We ran HSE06 on interstitial O next to interstitial O in alpha-quartz SiO2 (P3221) (charge 0, spin 1, about C1 symmetry, nucleus: O with 1 O at 1.20 Å, part of the defect and with the most spin) and found that its isotropic ¹⁷O HFCC is -34.9 MHz, its axial component of the ¹⁷O hyperfine tensor, (A∥ − A$_{iso}$)/2 is 47.2 MHz, its ¹⁷O quadrupole coupling constant is -8.42 MHz, its η$_Q$ is 0.06, its local spin population from Voronoi analysis is 0.998 electrons and its l = 0 projected spin population in the atom's PAW sphere is 0.014 electrons.